1. the gas-phase protolysis MoO2Br2 + CH3C(O)OH → MoO2(CH3C(O)O)Br + HBr: PBE0-D3(BJ)//ωB97X-D3(BJ) (remark: the same calculation in ωB97M-V missed its lab check on activation energies) H(TS) − H(separated reactants) at 298 K on the singlet (S = 0) surface 28.6 kJ/mol
2. tetragonal strontium titanium trioxide, Mo substituting for Ti, charge -1, spin 3/2, about C4h symmetry, nucleus: Mo with 6 O at 2.02 Å, part of the defect and with the most spin: PBEsol on HSE06 geometries (remark: some of the distortion may be the host's own) Voronoi spin population of the atom 1.368 electrons
3. Y grain-boundary diffusion in the Σ = 11 (113)[1-10] symmetric tilt GB of FCC Rh: r²SCAN (remark: this method missed its lab check) activation enthalpy of diffusion in the [1-10] direction, including any defect formation enthalpy 2.64 eV, activation enthalpy of diffusion in the [33-2] direction, including any defect formation enthalpy 3.12 eV, activation energy in the easiest direction minus the bulk value -0.49 eV, activation enthalpy of s·δ·D_gb relative to volume diffusion, lowest-energy direction -1.22 eV
4. hexagonal niobium diboride in #191, Re interstitial migration: PBEsol on r²SCAN geometries (remark: not checked against measurements) in-plane migration barrier, (001) plane 2.91 eV, upper bound on the 3D migration barrier 3.54 eV, formation energy of the highest transition state for Re migration, referenced to bulk Re 11.84 eV, energy of the true interstitial relative to the lowest-energy configuration, in which it occupies a host site 3.12 eV, migration barrier for purely interstitial diffusion, without occupying a host lattice site -0.02 eV